DFT results

- H_O in low-density a-InGaZnO4 (5.24 g/cm³), +1 charge state, H–In bond lengths 1.80 Å and 2.22 Å, shortest H···O distance 2.63 Å: DFT (r2SCAN) (remark: a learned potential made the glass; this method's wavenumbers just missed their lab check) highest harmonic wavenumber of H 1511 1/cm, Bader charge of the hydrogen atom -0.46 e
- a Si dangling bond (backed by two Si and one O) near the interface of SiO2 on Si(001), 1.2 Å into the Si from interface 1, total charge 0, reaction: Si• + H2 → Si-H + H: hybrid DFT (HSE06) (remark: one path at one site in one model; the released atom ends up bonded, not free; this method missed its lab check) energy change from the isolated neutral dangling bond and gaseous H2 to the initial state 0.13 eV, transition-state energy relative to the isolated neutral dangling bond and gas-phase H2 1.00 eV, energy of the final state with respect to the neutral dangling bond plus free H2 -0.27 eV, reaction energy from isolated reactants to isolated products 0.90 eV